Calculated properties

| formula | symmetry | case | functional | result |
|---|---|---|---|---|
| Pt2Au2Cu3 | P-1 | Zn dopant on an Au site, sublattice concentration 1/8 | r²SCAN | lattice constant a 2.783 Å; lattice constant b 6.021 Å; lattice constant c 6.663 Å; mean distance from the doped site to its 12 nearest neighbours 2.708 Å; change in volume per atom -1.060 % |
| PbSe (lead selenide) | P63/mmc | (10-10)-oriented surface, 10.9 Å thick film | PET-OMAD-S (machine-learned potential) | surface energy 0.35 J/m² |
| Mg2Pd5Al | Pbam | (100) surface, 13.5 Å film | r²SCAN+SOC | work function 4.08 eV |
| chalcopyrite copper gallium telluride | - | Ge dopant on a Ga site, Ge doping level: 25% | r²SCAN | lattice constant a 6.064 Å; lattice constant c 12.10 Å; mean distance from the doped site to its 4 nearest neighbours 2.763 Å; change in volume per atom 1.747 % |